At the r²SCAN+rVV10//rev-vdW-DF2 level, the reaction NbH2Cp2* → NbH2(Cp)* + (Cp)* on Si-terminated NbSi2(10-12) (remark: the same calculation in rev-vdW-DF2 missed its lab check; a much lower path may exist; the saddle is mainly another motion than the bond's breaking) shows an E_a from the adsorbed reactant of 1.92 eV.
According to optB88-vdW//rev-vdW-DF2, the reaction cyclo[CH2CH2CHCHCH]* → CpH* + H* on Ni-terminated δ-Ni2Si(100) (axes b < a < c) (remark: the same calculation in rev-vdW-DF2 missed its lab check) has an E_a from the adsorbed reactant of 0.27 eV.
According to RPBE//rev-vdW-DF2, amidinate ligand loss Al(Me-amd)(CH₃)₂* → Al(CH₃)₂* + Me-amd* on mixed Al/Sc-terminated Al₃Sc(111) (Me-amd: N,N'-dimethylacetamidinate) (remark: the reactant is unbound in this method, so this means little) has an E_a from the adsorbed reactant of 0.62 eV.
At the r²SCAN+rVV10//rev-vdW-DF2 level, surface decomposition of AlH₂Cl* to AlHCl* + H* on the Al termination of θ-CuAl₂(001) (remark: the same calculation in rev-vdW-DF2 missed its lab check) shows an E_a from the adsorbed reactant of 0.60 eV and a saddle-point energy with respect to the gaseous reactant of -1.48 eV.
According to r²SCAN+rVV10//rev-vdW-DF2, SiCl₂CH₃* → CH₃* + SiCl₂* on Si-terminated tetragonal WSi₂(112) (remark: the same calculation in rev-vdW-DF2 missed its lab check; only an estimate, as no saddle converged) has an E_a from the adsorbed reactant of 1.04 eV.
At the optB88-vdW//rev-vdW-DF2 level, the surface reaction Rh(CO)₄_ads → Rh(CO)₃_ads + CO_ads on Rh(111) with an O precoverage of 4.0 × 10¹⁴ atoms/cm² (1.01 nm² surface supercell) (remark: the same calculation in rev-vdW-DF2 missed its lab check on clean surfaces' barriers; a ligand is bound by another atom than usual; the layer rearranges into a higher form than its reference, and a lower one may exist; the search may have missed a lower arrangement of the layer) shows an E_a from the adsorbed reactant of 0.10 eV.
At the optB88-vdW//rev-vdW-DF2 level, loss of one Cl atom from adsorbed Al(CH₃)Cl to the surface, forming Al(CH₃)* and Cl*, on Al-terminated Al₃Ti(110) (remark: the same calculation in rev-vdW-DF2 missed its lab check; the top lies below the separated reactants or products) shows an E_a from the adsorbed reactant of 0.23 eV.
At the RPBE//rev-vdW-DF2 level, the reaction Ta(N(CH3)2)* → Ta(CH3NCH2)* + H* on Al-terminated Al3Ta(110) (remark: the barrier may be too low, as DFT didn't follow the whole path) shows an E_a from the adsorbed reactant of 0.87 eV.
At the RPBE//rev-vdW-DF2 level, the reaction Al(Me-amd)(CH3)2* → Al(CH3)2* + Me-amd* on Cu(111) (Me-amd: N,N'-dimethylacetamidinate) (remark: the reactant is unbound in this method, so this means little) shows an E_a from the adsorbed reactant of 0.35 eV.
According to RPBE//rev-vdW-DF2, the reaction chain-C6* → CCCCC* + C* on Ru(10-15) (chain-C6: a chain of bare carbon atoms) has an E_a from the adsorbed reactant of 1.18 eV.
At the optB88-vdW//rev-vdW-DF2 level, the elementary step SiH₃CH₂CHCH₂* → SiH₂CH₂CHCH₂* + H* on the Si-terminated (011) surface of MnP-type RhSi (axes b < a < c) (remark: the same calculation in rev-vdW-DF2 missed its lab check; it probably has a faster way to split; the saddle is mainly another motion than the bond's breaking) shows an E_a from the adsorbed reactant of 0.22 eV and a saddle-point energy with respect to the gaseous reactant of -0.89 eV.
According to RPBE//rev-vdW-DF2, the reaction Mo(CH2CHCH2)Cp(CO)2* → Mo(CH2CHCH2)Cp(CO)* + CO* on Mo(110) precovered with 2.9 CH2CHCH2 per nm² (1.75 nm² cell) (remark: the layer rearranges into a higher form than its reference, and a lower one may exist; an adsorbed state may be short-lived; the search may have missed a lower arrangement of the layer; only an estimate, as no saddle converged; the reactant is unbound in this method, so this means little) has an E_a from the adsorbed reactant of 0.49 eV.